Computed values

Crystal, Symmetry, Case, Theory, Remark, Result
wurtzite GaN, P63mc, "Mg on Ga's site next to Zn on Ga's site, in its lowest form at each charge", HSE, not checked against measurements, "change in defect formation energy at -1.5% volumetric strain under hydrostatic deformation, charge state 0 92 meV; change in defect formation energy at +1.5% volumetric strain under hydrostatic deformation, charge state 0 -96 meV; E_form(ε_biax = -2%) − E_form(ε_biax = 0), (001) plane, q = 0 140 meV; E_form(ε_biax = +2%) − E_form(ε_biax = 0), (001) plane, q = 0 -252 meV; formation energy at -1% strain under [100] uniaxial stress relative to the unstrained crystal, charge state 0, energetically most favourable orientation 3 meV; formation energy at +1% strain under [100] uniaxial stress relative to the unstrained crystal, charge state 0, energetically most favourable orientation -60 meV"
wurtzite aluminium nitride, #186, "pair made of carbon replacing nitrogen and carbon replacing nitrogen (C_N–C_N), global-minimum configuration found for each charge state", HSE, the spin is unsure; not checked against measurements, "E_f(strained) − E_f(unstrained) for q = +2 at EF = E_VBM, hydrostatic ΔV/V0 = -1.5% 230 meV; E_f(strained) − E_f(unstrained) for q = +2 at EF = E_VBM, hydrostatic ΔV/V0 = +1.5% -231 meV; change in defect formation energy at -2% biaxial strain in the (001) plane for charge state +2, with the Fermi level at the VBM 109 meV; change in defect formation energy at +2% biaxial strain in the (001) plane for charge state +2, with the Fermi level at the VBM -213 meV; formation energy at -1% strain under [100] uniaxial stress relative to the unstrained crystal, charge state +2, energetically most favourable orientation, Fermi level at the valence band maximum -16 meV; formation energy at +1% strain under [100] uniaxial stress relative to the unstrained crystal, charge state +2, energetically most favourable orientation, Fermi level at the valence band maximum -45 meV"
monoclinic ZrO2, P21/c, "Cl on O's site next to interstitial F, in its lowest form at each charge", HSE, not checked against measurements, "change in defect formation energy at -1.5% volumetric strain under hydrostatic deformation, charge state 0 152 meV; change in defect formation energy at +1.5% volumetric strain under hydrostatic deformation, charge state 0 -143 meV; E_form(ε_biax = -2%) − E_form(ε_biax = 0), (001) plane, q = 0 353 meV; E_form(ε_biax = +2%) − E_form(ε_biax = 0), (001) plane, q = 0 -275 meV; ΔEf (q = 0) at -1% strain under uniaxial stress along [100] -2 meV; ΔEf (q = 0) at +1% strain under uniaxial stress along [100] 1 meV"
hexagonal lanthanum(III) oxide, #164, "pair made of zirconium replacing lanthanum and hydrogen in an interstitial position (Zr_La–Hᵢ), global-minimum configuration found for each charge state", HSE, not checked against measurements, "E_f(strained) − E_f(unstrained) for q = +2 at EF = E_VBM, hydrostatic ΔV/V0 = -1.5% 39 meV; E_f(strained) − E_f(unstrained) for q = +2 at EF = E_VBM, hydrostatic ΔV/V0 = +1.5% -48 meV; change in defect formation energy at -2% biaxial strain in the (001) plane for charge state +2, with the Fermi level at the VBM -70 meV; change in defect formation energy at +2% biaxial strain in the (001) plane for charge state +2, with the Fermi level at the VBM 207 meV; formation energy at -1% strain under [100] uniaxial stress relative to the unstrained crystal, charge state +2, energetically most favourable orientation, Fermi level at the valence band maximum 38 meV; formation energy at +1% strain under [100] uniaxial stress relative to the unstrained crystal, charge state +2, energetically most favourable orientation, Fermi level at the valence band maximum 3 meV"
ferroelectric orthorhombic hafnium dioxide, -, "pair made of tantalum replacing hafnium and hydrogen in an interstitial position (Ta_Hf–Hᵢ), global-minimum configuration found for each charge state", HSE, the supercell may bias an open shell's anisotropy; not checked against measurements, "E_f(strained) − E_f(unstrained) for q = -1 at EF = E_VBM, hydrostatic ΔV/V0 = -1.5% 43 meV; E_f(strained) − E_f(unstrained) for q = -1 at EF = E_VBM, hydrostatic ΔV/V0 = +1.5% -47 meV; change in defect formation energy at -2% biaxial strain in the (001) plane for charge state -1, with the Fermi level at the VBM -179 meV; change in defect formation energy at +2% biaxial strain in the (001) plane for charge state -1, with the Fermi level at the VBM 51 meV; formation energy relative to the unstrained crystal at -1% strain under [100] uniaxial stress, charge -1, Fermi energy at the valence band edge -45 meV; formation energy relative to the unstrained crystal at +1% strain under [100] uniaxial stress, charge -1, Fermi energy at the valence band edge 34 meV"
germanium-I, -, "pair made of a substitutional sulfur impurity and fluorine in an interstitial position (S_Ge–Fᵢ), global-minimum configuration found for each charge state", HSE, -, "E_f(strained) − E_f(unstrained) for q = -1 at EF = E_VBM, hydrostatic ΔV/V0 = -1.5% 75 meV; ΔEf at -2% biaxial strain in the (001) plane, lowest-energy defect orientation, q = -1, EF = E_VBM -76 meV; formation energy at -1% strain under [110] uniaxial stress relative to the unstrained crystal, charge state -1, energetically most favourable orientation, Fermi level at the valence band maximum -117 meV"
4H-carborundum, #186, "pair made of arsenic replacing silicon and scandium replacing silicon (As_Si–Sc_Si), global-minimum configuration found for each charge state", HSE, not checked against measurements, "change in defect formation energy at -1.5% volumetric strain under hydrostatic deformation, charge state 0 254 meV; change in defect formation energy at +1.5% volumetric strain under hydrostatic deformation, charge state 0 -249 meV; E_form(ε_biax = -2%) − E_form(ε_biax = 0), (001) plane, q = 0 697 meV; E_form(ε_biax = +2%) − E_form(ε_biax = 0), (001) plane, q = 0 -714 meV; formation energy at -1% strain under [100] uniaxial stress relative to the unstrained crystal, charge state 0, energetically most favourable orientation 136 meV; formation energy at +1% strain under [100] uniaxial stress relative to the unstrained crystal, charge state 0, energetically most favourable orientation -144 meV"
carbon, #227, "pair made of a substitutional tin impurity and hydrogen in an interstitial position (Sn_C–Hᵢ), global-minimum configuration found for each charge state", HSE, -, "E_f(strained) − E_f(unstrained) for q = +1 at EF = E_VBM, hydrostatic ΔV/V0 = -1.5% 829 meV; E_f(strained) − E_f(unstrained) for q = +1 at EF = E_VBM, hydrostatic ΔV/V0 = +1.5% -809 meV; ΔEf at -2% biaxial strain in the (001) plane, lowest-energy defect orientation, q = +1, EF = E_VBM 2093 meV; ΔEf at +2% biaxial strain in the (001) plane, lowest-energy defect orientation, q = +1, EF = E_VBM -1643 meV; formation energy at -1% strain under [110] uniaxial stress relative to the unstrained crystal, charge state +1, energetically most favourable orientation, Fermi level at the valence band maximum 469 meV; formation energy at +1% strain under [110] uniaxial stress relative to the unstrained crystal, charge state +1, energetically most favourable orientation, Fermi level at the valence band maximum -469 meV"
beta-gallia, #12, "pair made of germanium replacing gallium and zinc replacing gallium (Ge_Ga–Zn_Ga), global-minimum configuration found for each charge state", HSE, the pair may not be bound; the supercell may bias an open shell's anisotropy; not checked against measurements, "E_f(strained) − E_f(unstrained) for q = +2 at EF = E_VBM, hydrostatic ΔV/V0 = -1.5% 78 meV; E_f(strained) − E_f(unstrained) for q = +2 at EF = E_VBM, hydrostatic ΔV/V0 = +1.5% -82 meV; change in defect formation energy at -2% biaxial strain in the (001) plane for charge state +2, with the Fermi level at the VBM 214 meV; change in defect formation energy at +2% biaxial strain in the (001) plane for charge state +2, with the Fermi level at the VBM -65 meV; formation energy relative to the unstrained crystal at -1% strain under [100] uniaxial stress, charge +2, Fermi energy at the valence band edge 40 meV; formation energy relative to the unstrained crystal at +1% strain under [100] uniaxial stress, charge +2, Fermi energy at the valence band edge -40 meV"
wurtzite zinc(II) oxide, #186, "tantalum replacing zinc (Ta_Zn), global-minimum configuration found for each charge state", HSE, not checked against measurements, "E_f(strained) − E_f(unstrained) for q = +3 at EF = E_VBM, hydrostatic ΔV/V0 = -1.5% 256 meV; E_f(strained) − E_f(unstrained) for q = +3 at EF = E_VBM, hydrostatic ΔV/V0 = +1.5% -255 meV; change in defect formation energy at -2% biaxial strain in the (001) plane for charge state +3, with the Fermi level at the VBM 532 meV; change in defect formation energy at +2% biaxial strain in the (001) plane for charge state +3, with the Fermi level at the VBM -565 meV; formation energy relative to the unstrained crystal at -1% strain under [100] uniaxial stress, charge +3, Fermi energy at the valence band edge 127 meV; formation energy relative to the unstrained crystal at +1% strain under [100] uniaxial stress, charge +3, Fermi energy at the valence band edge -30 meV"
cubic Y2O3, Ia-3, "Si on Y's site next to Zr on Y's site, in its lowest form at each charge", HSE, not checked against measurements, "change in defect formation energy at -1.5% volumetric strain under hydrostatic deformation, charge state 0 -132 meV; change in defect formation energy at +1.5% volumetric strain under hydrostatic deformation, charge state 0 120 meV; formation energy relative to the unstrained crystal at -2% biaxial strain in the (001) plane, most stable orientation, defect charge 0 -281 meV; formation energy relative to the unstrained crystal at +2% biaxial strain in the (001) plane, most stable orientation, defect charge 0 26 meV; formation energy at -1% strain under [110] uniaxial stress relative to the unstrained crystal, charge state 0, energetically most favourable orientation -131 meV; formation energy at +1% strain under [110] uniaxial stress relative to the unstrained crystal, charge state 0, energetically most favourable orientation -48 meV"
alpha-aluminium oxide, #167, "pair made of chlorine replacing oxygen and germanium replacing aluminum (Cl_O–Ge_Al), global-minimum configuration found for each charge state", HSE, the supercell may bias an open shell's anisotropy; not checked against measurements, "E_f(strained) − E_f(unstrained) for q = -1 at EF = E_VBM, hydrostatic ΔV/V0 = -1.5% 615 meV; E_f(strained) − E_f(unstrained) for q = -1 at EF = E_VBM, hydrostatic ΔV/V0 = +1.5% -607 meV; change in defect formation energy at -2% biaxial strain in the (001) plane for charge state -1, with the Fermi level at the VBM 1417 meV; change in defect formation energy at +2% biaxial strain in the (001) plane for charge state -1, with the Fermi level at the VBM -1618 meV; formation energy at -1% strain under [100] uniaxial stress relative to the unstrained crystal, charge state -1, energetically most favourable orientation, Fermi level at the valence band maximum 204 meV; formation energy at +1% strain under [100] uniaxial stress relative to the unstrained crystal, charge state -1, energetically most favourable orientation, Fermi level at the valence band maximum -324 meV"